Formula; Space group; Method; Computed mBJ band gap indirectness (E_dir − Eg) [eV]
L21 Ru2TiGe; -; mBJ; 0.26
CsNaCaI3Br; Pnma, no. 62; mBJ; 0.00